We ran r2SCAN+rVV10 on the Cr_{i} defect in cubic zinc telluride (ZnTe) (No. 216) (remark: the guest may have taken a host atom's site) and found that its chromium Bader net charge at a total defect charge of 0 is 0.79 e.